{"formula": "Si(100)-(2×1):F with one F on each dimer atom", "case": "etch step (*Si)2(*SiF)Si• + SF6(g) → (*Si)2(*SiF)SiF + SF5(g) (the dangling bond taking F from SF6), 1.18 nm² cell", "xc": "HSE06-D3(BJ)//r2SCAN+rVV10 with a CCSD(T) cluster correction", "remark": "not checked against measurements", "adsorption energy before reaction (negative if bound) [eV]": -0.22, "reaction energy (from the separated reactants to the separated products) [eV]": -1.14}